Crystal & Symmetry & Theory & Result \\
\hline
CaZn6Si2 & P4/mmm & r2SCAN & resistivity times mean free path along worst axis 16.0 ×10⁻¹⁶ Ω m² \\
EuAuAl6 & P4/mmm & r2SCAN & mean Bader charge (Eu) 1.24 e; mean Bader charge (Au) -3.65 e; mean Bader charge (Al) 0.49 e \\
Cr2 O12 P3 & R-3 & r²SCAN+U & electrons per atom (filled shells, Cr 3d) 3.9; band centre from the Fermi level (filled shells, Cr 3d) -3.63 eV; electrons per atom (filled shells, P 3p) 1.0; band centre from the Fermi level (filled shells, P 3p) -5.56 eV; electrons per atom (filled shells, O 2p) 4.9; band centre from the Fermi level (filled shells, O 2p) -3.39 eV \\
Ca1 Cu2 La1 & Fm-3m & r2SCAN & colour CIELAB (L*) 73; colour CIELAB (a*) -13; colour CIELAB (b*) -3; colour CIELAB (C*) 14 \\
Hg1 Tb1 & Pm-3m & r2SCAN & interband ε2 (0.5 eV) 21; interband ε2 (0.75 eV) 15; interband ε2 (1 eV) 16; interband ε2 (1.25 eV) 22; interband ε2 (1.5 eV) 19; interband ε2 (2 eV) 16 \\
C14H22I2N2O4PtS2 & P-1 & r²SCAN+rVV10 & mean Bader basin volume (N) 11.3 Å³; mean Bader basin volume (H) 6.0 Å³; mean Bader basin volume (Pt) 24.5 Å³; mean Bader basin volume (C) 10.5 Å³; mean Bader basin volume (O) 17.4 Å³; mean Bader basin volume (S) 16.9 Å³ \\
Rh1 Si3 U2 & P6/mmm & r2SCAN & nearest neighbours (Si–Si) 2.33 Å; nearest neighbours (Rh–Si) 2.37 Å; nearest neighbours (U–Si) 3.09 Å; nearest neighbours (U–Rh) 3.10 Å \\
Br2 Cs2 I4 Tc1 & C2/m & r²SCAN+rVV10 & electrons per atom (filled shells, Br 4p) 5.4; band centre from the valence band top (filled shells, Br 4p) -2.19 eV \\